Simulation summary

DFT-r2SCAN predicts that CaRuPF (P4/nmm) has an interband part of Im ε(ω) at a photon energy of 0.5 eV of 0.04, an interband part of Im ε(ω) at a photon energy of 0.75 eV of 1.8, an interband part of Im ε(ω) at a photon energy of 1 eV of 3.5, an interband part of Im ε(ω) at a photon energy of 1.25 eV of 3.8, an interband part of Im ε(ω) at a photon energy of 1.5 eV of 4.5 and an interband part of Im ε(ω) at a photon energy of 2 eV of 12.
r²SCAN+rVV10 predicts that Ba2MgPt3Sb4 (P-4m2) has an interband part of Im ε(ω) at a photon energy of 0.5 eV of 43, an interband part of Im ε(ω) at a photon energy of 0.75 eV of 35, an interband part of Im ε(ω) at a photon energy of 1 eV of 22, an interband part of Im ε(ω) at a photon energy of 1.25 eV of 16, an interband part of Im ε(ω) at a photon energy of 1.5 eV of 11 and an interband part of Im ε(ω) at a photon energy of 2 eV of 9.0.
DFT-r2SCAN predicts that Sc4RhAl12 (Im-3m) has an interband part of Im ε(ω) at a photon energy of 0.5 eV of 70, an interband part of Im ε(ω) at a photon energy of 0.75 eV of 53, an interband part of Im ε(ω) at a photon energy of 1 eV of 47, an interband part of Im ε(ω) at a photon energy of 1.25 eV of 34, an interband part of Im ε(ω) at a photon energy of 1.5 eV of 27 and an interband part of Im ε(ω) at a photon energy of 2 eV of 27.
DFT-r2SCAN predicts that MgAl (Pmma) has an interband part of Im ε(ω) at a photon energy of 0.5 eV of 70, an interband part of Im ε(ω) at a photon energy of 0.75 eV of 67, an interband part of Im ε(ω) at a photon energy of 1 eV of 58, an interband part of Im ε(ω) at a photon energy of 1.25 eV of 39, an interband part of Im ε(ω) at a photon energy of 1.5 eV of 54 and an interband part of Im ε(ω) at a photon energy of 2 eV of 23.